DFT results

Compound & Case & Theory & Change in work function on adsorption (ΔΦ) [eV] \\
\hline
N(SiH3)3 (TSA) adsorbed on clean aluminum (111) & not dissociated, surface concentration 0.91E14 cm-2 & r²SCAN+rVV10 & -0.19 \\